PBEsol ΔSCF on r²SCAN+rVV10 geometries run on clean (100)-oriented TiN surface, surface Ti atom (bonded to 5 N, and to O of the adsorbate; 0.1 Å below the adsorbate-free surface's top heavy atom; one of 3 alike) beside intact adsorbed Si(nPr)(OMe)3, coverage 0.56 per nm² (remark: its lab check passed, but had no case like this; its calibration, in a metal, may not carry over) finished: core-level Ti 2p3/2 binding energy (from the Fermi level, calibrated to one measured line) = 454.89 eV
DFT-r2SCAN run on amorphous In-Ga oxide (In:Ga = 3:1), interstitial H (charge -1; with two electrons trapped on metals) (remark: not checked against measurements; a learned potential made the glass; with the core hole its sign may differ; most sites may ionize in a larger cell; some sites aren't minima in HSE06; some sites include a lasting rearrangement of the glass; most sites are probably less stable than at charge +1) finished: scatter (1σ) of the initial-state O 1s binding-energy shift (among 32 sites, each averaged over the O other than a hydroxyl's within 4 Å of the defect, relative to the same atoms without it) = 0.10 eV
r²SCAN+rVV10 run on polar Pca2₁ phase of ZrO2 with 3.12 cat.% Be and compensating vacancies on 1.56% of O sites, clamped to the polar phase's (111) plane at +2% biaxial strain, in its own lowest orientation, one quasi-random Zr31BeO63 cell (remark: not checked against measurements) finished: energy relative to the polar Pca21 film = -0.2 meV per formula unit
B3LYP-D4/C-PCM with no outer waters run on Au(C3H2O4)2⁻ (aq), square planar, singlet, ligand bound by 4 carboxyl O; ligand, in any protonation state: malonate finished: highest harmonic wavenumber = 3176 cm-1
DFT-PBEsol run on a single Co adatom on Al(111) with Mn in a quarter of its top layer (remark: the same calculation in r2SCAN+rVV10 missed its lab check on metal adatoms; functionals disagree on its spin; the added element's arrangement is assumed; one such structure, met by chance) finished: adsorption energy from the free atom, once it has entered or rearranged the surface = -6.063 eV
transition-state theory on PBEsol run on lone Co adatom on Cu(100) with Co substituting for one in four surface-layer atoms (remark: not checked against measurements; a lower route may have been missed; a lower site may have been missed; the added element's arrangement is assumed) finished: rate per path of hopping in the easiest direction (25 °C) = 1.2e-10 s⁻¹, rate per path of hopping in the easiest direction (100 °C) = 4.2e-06 s⁻¹, rate per path of hopping in the easiest direction (250 °C) = 0.65 s⁻¹, rate per path of hopping in the easiest direction (400 °C) = 490 s⁻¹
DFT-r2SCAN run on gallium arsenide (GaAs), niobium on the gallium site (Nb_Ga), in its lowest form at each charge finished: isotropic principal value of the elastic dipole (positive if it expands the crystal) (charge 0) = 3.9 eV
DFT-HSE06 run on wurtzite AlN (space group P63mc), P on Al's site, net spin 0 μB at charge +2 and 1 μB at charge +1 (remark: one charge is never the lowest (negative U); from an extrapolated curve; such barriers missed their lab check, and real ones can be far lower) finished: classical capture barrier from the configuration-coordinate curves (electron capture at charge +2) = 0.08 eV, Marcus capture barrier (electron capture at charge +2) = 0.11 eV, Marcus capture barrier (hole capture at charge +1) = 1.31 eV
DFT-r2SCAN run on one fluorine atom introduced into the amorphous W4N structure, in one cell, at the most stable site, with nearby atoms W 2.12, W 2.17, W 2.28 Å away (remark: a learned potential made the glass) finished: Bader charge of F = -0.76 e, rough partial volume of F = 2.1 Å³, largest displacement of a host atom (one of N) = 1.46 Å
ωB97M-V//ωB97X-D3(BJ) run on gaseous Ni(dmae)2, name: bis(2-dimethylaminoethoxo)nickel finished: change in the cation's energy on relaxing from the neutral's geometry = -0.34 eV
DD-r²SCAN run on silicon (Si), pair made of gold at a substitutional site and gallium at a substitutional site (Au_Si–Ga_Si), net spin 1 μB at charge +1 and 2 μB at charge 0 (remark: the spin is unsure; such values missed their lab check) finished: emission width at 0 K (electron capture at charge +1) = 0.09 eV, emission width at 0 K (hole capture at charge 0) = 0.06 eV
r²SCAN+rVV10 run on otherwise bare GaN(10-10) surface with one Si in the nearest same-type top site not bonded to the site, reaction CH3* + H* → CH4(g) (recombinative desorption) at two bonded surface atoms (Ga-CH3 and N-H), 1.32 nm² cell finished: zero-point correction to the activation barrier = -0.15 eV, zero-point correction to the reaction energy (to the separated products) = -0.08 eV
optB88-vdW//rev-vdW-DF2 run on reaction 5 ScCp3(g) + 3 SiCl4(g) + 27/2 H2(g) → Sc5Si3(s) + 15 CpH(g) + 12 HCl(g) (remark: this method missed its lab check, putting depositions too far uphill) finished: electronic reaction energy = 20.14 eV, reaction free energy with each gas at 1 bar (200 °C) = 14.83 eV, reaction free energy with each gas at 1 bar (300 °C) = 13.59 eV, reaction free energy with each gas at 1 bar (400 °C) = 12.42 eV
DFT-r2SCAN run on BaSnO3 (space group Pm-3m), cubic perovskite structure, in tension along [100], other stresses relaxed (remark: past the first instability in r2SCAN) finished: transverse strain (perpendicular to the load and to [010], at 7.5% tensile strain) = -1.5 %, transverse strain (perpendicular to the load and to [010], at 10% tensile strain) = -2.0 %, transverse strain (perpendicular to the load and to [010], at 12.5% tensile strain) = -2.3 %, transverse strain (perpendicular to the load and to [010], at 15% tensile strain) = -2.7 %, transverse strain (perpendicular to the load and to [010], at 17.5% tensile strain) = -3.0 %, transverse strain (perpendicular to the load and to [010], at 20% tensile strain) = -3.3 %
HSE06 on r²SCAN geometries run on amorphous InGaZnO_x (In/Ga/Zn molar ratio 1/4/1), Zn atom (bonded to 4 O; 3.58 Å from the defect) at an O vacancy holding one H (charge +1; as H on metal; the missing O was bonded to 1 In, 1 Ga and 1 Zn; nearest metals Ga at 1.9 Å, In at 2.1 Å, Zn at 2.2 Å, Ga at 3.5 Å and Zn at 3.6 Å) (remark: such values missed their lab check; a learned potential made the glass; the sign means little, as η is near 1) finished: quadrupole coupling C_Q of ⁶⁷Zn = -22.6 MHz
transition-state theory with Eckart tunneling on r²SCAN-D4//ωB97X-D3(BJ) run on gas-phase reaction Ta(CH3)3Cl2 + N2H4 → Ta(NH2NH)(CH3)3Cl + HCl (remark: the same calculation in ωB97M-V missed its lab check on rates; one step's saddle wasn't found in DFT) finished: log10 of the rate constant in cm³ molecule⁻¹ s⁻¹ (100 °C, high-pressure limit) = -13.4, log10 of the rate constant in cm³ molecule⁻¹ s⁻¹ (200 °C, high-pressure limit) = -13.4, log10 of the rate constant in cm³ molecule⁻¹ s⁻¹ (300 °C, high-pressure limit) = -13.5, log10 of the rate constant in cm³ molecule⁻¹ s⁻¹ (400 °C, high-pressure limit) = -13.6